Simulation summary

## (11-20) Mg1 S1 Se1 Zn1 surface (P3m1), 6.1 Å thick film
PBE+U results
IP: 6.10 eV

## (10-10) wurtzite MgTe surface, 4.0 Å thick film
DFT-r2SCAN results
IP: 6.08 eV

## (010) Ge1 S1 Sn1 Te1 surface (Cm), 4.2 Å thick film
HSE06@PBE results
IP: 5.26 eV

## (010) ordered Ga1.5Al0.5S3 surface (Cm), 3.7 Å thick film
PBE+D3 results
IP: 5.46 eV

## (10-10) Al6 As5 P1 surface (P31m), 12.0 Å thick film
DFT-HSE06 results
IP: 5.93 eV

## Mo1 S1 Se1 (P-3m1), 2D form, 5 monolayers
vdW-DF-cx results
remark: doubtful
IP: 4.81 eV

## galena (PbS), (001) surface, 15.0 Å thick film
DFT-r2SCAN results
IP: 4.43 eV
measured: PbS (Fm-3m): ionisation energy = 5 eV (photoemission threshold)

## (110) zinc-blende InP surface (F-43m), 8.3 Å thick film
DFT-r2SCAN results
IP: 5.46 eV
measured: ionisation energy = 5.68 eV (single crystal, (110) face, photoelectric threshold)

## YNbO4 (P2/c), (001) surface, 5.3 Å film
WC results
IP: 7.26 eV

## (110) Al1 N1 surface (F-43m), 9.3 Å thick film
SCAN results
IP: 5.90 eV
measured: Al1 N1 (P63mc): ionisation energy = 9.5 eV (air-exposed epitaxial film, unchanged after sputter and anneal, synchrotron ARUPS)

## (11-20) Al1 F1 Hf1 N2 surface (P-6m2), 11.6 Å thick film
DFT-PBE results
IP: 4.05 eV

## Hf2TiS6 (C2/m), sheet, 2 layers
PBE+D3(BJ) results
IP: 6.10 eV

## (11-20) As1 In3 P2 surface (P3m1), 4.3 Å thick film
DFT-PBE results
IP: 5.30 eV

## (0001) Sn surface (P63/mmc), H-terminated 3.8 Å slab
DFT-PBE results
IP: 5.07 eV

## AlB2N3, sheet
DFT-HSE06 results
IP: 6.15 eV

## HfZrS4 (C2/m), sheet, 1 layer
rev-vdW-DF2 results
IP: 6.54 eV